Simulation summary

PBEsol predicts that Cd substituting for Na in thenardite (Na2SO4) (Fddd) (1 in 8) has a net spin magnetisation per cell of 0.999 Bohr magnetons and a highest spin moment of any atom of 0.363 Bohr magnetons.